DFT results

With LDA, we obtain for trigonal ordered WSe1.5Te0.5 in P3m1 a computed smallest valence-to-conduction band gap at the same k-point of 1.240 eV.
With PET-OMAD-S (machine-learned potential), we obtain for cubic ordered Hf0.75Ti0.25RhAs in P-43m an E_form of -0.94 eV per atom.
With PBEsol, we obtain for monoclinic Sc3C2 in C2/m a cell volume per atom of 16.1 Å³ per atom.
With optB86b-vdW, we obtain for Li2TlCl3 in Immm a lowest optical phonon frequency at Γ (imaginary shown as negative) of 48.70 1/cm.